DFT results

formula & symmetry & theory & formation enthalpy [eV per atom] \\
\hline
Hf2FePtSb2 & I-42d & PET-OMat-S (machine-learned potential) & -0.72 \\